Al-doped antipolar orthorhombic Pbca ZrO₂ with 12.5% Al on the cation sites and 3.12% charge-compensating O vacancies on the O sites, polar-phase (001) in-plane lattice, ε∥ = +2%, this phase in its lowest-energy epitaxial orientation, single quasirandom Zr₂₈Al₄O₆₂ supercell
functional: r²SCAN+rVV10
effective coordination number of Al: 5.0
mean bond length of Al: 1.914 Å
effective coordination number of Zr: 6.5
mean bond length of Zr: 2.152 Å
effective coordination number of O: 3.2
mean bond length of O: 2.112 Å